Calculated properties

DFT-HSE06 predicts that Sc3GaC in P63/mmc (on the lattice of Sc3GaO) has a calculated electronic band gap of 0.0 eV.

DFT-r2SCAN predicts that Mg2Si2PSbAs2 in No. 5 (+3% (001) biaxial strain, out-of-plane dimension fixed) has a wavenumber of the lowest-lying optical phonon at the Brillouin zone centre (negative if imaginary) of 85.28 cm^-1.